Computed values

Ga2NP (Cm), Si substituting for Ga (site 1 of 6), 1 in 12 by PET-MAD-S 1.6 (machine-learned potential) -> ΔE_sub 0.2 eV
ScZrNi2 (110) surface (Fm-3m), d_slab = 6.7 Å by GAM -> γ_surf 1.7 J m-2
ordered In0.4Ga0.6Sb (100) surface (I-4m2), d_slab = 8.9 Å by r2SCAN -> E_vac − E_VBM 4.7 eV
Zr2TiCu (P4/mmm), (110) surface, 6.5 Å film by HSE06 -> work function φ 3.8 eV
TaNb2Mo3 (010) surface (Cmm2), d_slab = 11.4 Å by HSE06 (remark: doubtful: it includes the strain energy of another functional's geometry) -> γ_surf 2.8 J m-2
HfTe (P-6m2) by r2SCAN+SOC -> N(E) within ~0.2 eV of EF 0.117 states/eV per atom
MgScGa (110) surface (F-43m), d_slab = 9.0 Å by GW (G0W0 from r2SCAN) -> calculated Eg 0.7 eV
Cu3BiSe4 (Pmm2) by PBEsol -> V/N 23 Å^3/atom
ZrTiCu2Si4 (P4mm), neutral Zr-site vacancy, 32-atom simulation cell by r2SCAN -> N(E) within ~0.4 eV of EF 0.389 states/eV per atom
hcp Al (10-11) surface, d_slab = 6.5 Å by rev-vdW-DF2 -> N(E) within ~0.2 eV of EF 0.456 states/eV per atom
PbSnSe2 (Cmmm), (001) surface, 15.1 Å film by BEEF-vdW -> calculated Eg 0.4 eV
Fe2Co3 (R-3m) by HSE06 -> N(E) within ~0.2 eV of EF 0.296 states/eV per atom, degree of spin polarisation around EF -27.93 %, max. atomic spin moment ms 3.127 μB